Simulation summary

At the r²SCAN+rVV10 level, Pnma CaTiO3(010) covered by Fm-3m LiBr(100) shows a work of separation of 1.04 J/m2, a shortest film–substrate distance of 1.96 Å and a dipole potential step across the interface of 2.80 eV.

At the r2SCAN level, the Al0.6Ta0.4O1.9/4H-SiC heterojunction (remark: a learned potential made the glass) shows a gate insulator density ρ_ins of 4.99 g/cm^3 and an electronic dielectric constant of the gate insulator of 3.12.

According to r²SCAN with hybrid band edges, the Sr0.9Zr0.1O1.1/4H-SiC heterojunction (remark: a learned potential made the glass) has a valence band discontinuity (barrier for holes) of 1.84 eV.

At the r2SCAN level, VGe [P2_13] shows a Wad on α-Al2O3(0001) (r2SCAN) of 0.72 J/m2, an interfacial energy with sapphire(0001) (r2SCAN) of 2.84 J/m2 and a r2SCAN ratio of work of adhesion on sapphire(0001) to work of cohesion of 0.21.

According to r²SCAN+rVV10, Fm-3m RbBr(100) covered by Pm-3m Ca3SnO(100) has a work of separation of 0.362 J/m2, a shortest film–substrate distance of 2.87 Å and a dipole potential step across the interface of 0.849 eV.

According to r²SCAN+rVV10, Ga(010) on TiO2(101) (anatase structure) (remark: this method failed a lab check: a work of adhesion's change between two substrates) has a work of separation of 0.690 J/m2, a Wad (capped at 2γ_metal) of 0.686 J/m2 and a contact angle of 119 deg.

According to r²SCAN+rVV10, P6_3/mmc BN(0001) covered by Pnma Ni2Si(101) (remark: this method failed a lab check: work of separation) has a work of separation of 0.513 J/m2.

According to r²SCAN+rVV10 with HSE06 band edges, P-3m1 Ba3MgNb2O9(01-11) on top of Pm-3m BaSnO3(100) has a valence band offset (Ba3MgNb2O9 relative to BaSnO3) of -0.0500 eV and a conduction band offset (Ba3MgNb2O9 relative to BaSnO3) of 1.62 eV.

At the r²SCAN+rVV10 with HSE06 band edges level, Fm-3m Pt(110) on Cmcm DyCl3(010) (remark: this method failed a lab check: a barrier's change between two metals on one substrate; 4f levels left out) shows an electron barrier height of 0.823 eV and a hole barrier height of 3.96 eV.

At the r²SCAN+rVV10 level, P4/mmm TaRu(101) on Fd-3m HfW2(110) shows a work of separation of 5.15 J/m2, a shortest film–substrate distance of 2.61 Å and a ΔΦ (TaRu relative to HfW2) of 0.385 eV.

According to r2SCAN, the (116) surface of ZrNi2Al5 [I4/mmm] (no spin) has a surface energy σ of 1.8 J/m2.

At the r2SCAN level, Ti5Te8 [C2/m] shows a modulus of rigidity (G) of 33 GPa and a modulus of elasticity of 80 GPa.

At the r²SCAN+rVV10 with HSE06 band edges level, P-3m1 Mg3Sb2(10-11) on top of Fm-3m KCl(100) shows a valence band offset (Mg3Sb2 relative to KCl) of 4.49 eV and a conduction band offset (Mg3Sb2 relative to KCl) of -1.59 eV.

At the r²SCAN+rVV10 level, R-3 La4Ti3O12(0001) covered by Pm-3m PrMg(111) shows a shortest film–substrate distance of 2.04 Å and a dipole potential step across the interface of 1.51 eV.

At the r2SCAN level, Gd3Si5 deposited on GaAs(001) shows an interfacial energy of -0.200 J/m2.

At the r²SCAN+rVV10 level, R-3m MgAl2Se4(0001) covered by Pm-3m SrHg(100), coincidence cell 2 (remark: this method failed a lab check: work of separation) shows a work of separation of 0.334 J/m2.

At the r²SCAN+rVV10 with HSE06 band edges level, R-3m Sr2NBr(0001) on top of R-3c Al2O3(0001) shows a valence band offset (Sr2NBr relative to Al2O3) of 0.843 eV and a conduction band offset (Sr2NBr relative to Al2O3) of -4.47 eV.

According to r²SCAN+rVV10, Fd-3m Ge(100) covered by Fdd2 PtF4(100) has a work of separation of 3.26 J/m2, a shortest film–substrate distance of 1.70 Å and a dipole potential step across the interface of 5.34 eV.

At the r²SCAN+rVV10 level, Fm-3m LaBi(100) on R-3c AlF3(10-14) shows a shortest film–substrate distance of 2.39 Å and a dipole potential step across the interface of -1.80 eV.

At the r²SCAN+rVV10 level, P-4m2 CdZnTe2(100) [zincblende (110)] covered by P6_3/mmc Hf(0001) shows a shortest film–substrate distance of 2.69 Å and a dipole potential step across the interface of 0.409 eV.

At the r²SCAN+rVV10 level, P4/nmm SrHCl(001) on P42/mnm TiO2(100), fit 2 shows a work of separation of 0.198 J/m2, a shortest film–substrate distance of 3.08 Å and a dipole potential step across the interface of -0.00829 eV.

At the r²SCAN+rVV10 level, Fddd Sc2Te3(001) covered by P-6m2 WN(10-12), coincidence cell 2 shows a shortest film–substrate distance of 2.69 Å and a dipole potential step across the interface of -0.197 eV.

At the r²SCAN+rVV10 level, P21/m Ta2Se3(10-1) on P42/mcm AgTaF6(001) shows a shortest film–substrate distance of 2.50 Å and a dipole potential step across the interface of -0.0783 eV.

At the r²SCAN+rVV10 level, P-62m Pd2Si(11-21) on Imma BaAg2(011) shows a work of separation of 1.76 J/m2, a shortest film–substrate distance of 2.66 Å and a ΔΦ (Pd2Si relative to BaAg2) of 2.73 eV.